compound, space group, case, method, result
rhombohedral Sr2NCl, R-3m, "O-for-N substitution, 14.3% O-doped", PBEsol, theoretical width of the largest electronic gap close to E_F 1.758 eV; theoretical E_gap (HOMO-LUMO) 0.000 eV
calcite-type FeCO3, -, "N-for-O substitution, 16.7% N-doped", PBEsol, net magnetic moment of the simulation cell (spin only) 8.835 μ_B; maximum atom-resolved spin moment 3.466 μ_B